{"compound": "ordered Ba₀.₅Sr₀.₅TiO₃", "space_group": "P4/mmm, tetragonal", "system": "ordered P4/mmm structure with 33% unlike-atom pairs", "method": "GGA-PBEsol", "remark": "doubtful: the cells may differ in a second way, such as a distortion that only some of them made, so their differences needn't come from the stated change", "relative energy E_rel (reference: I4mm ordering) [meV per atom]": -5.566}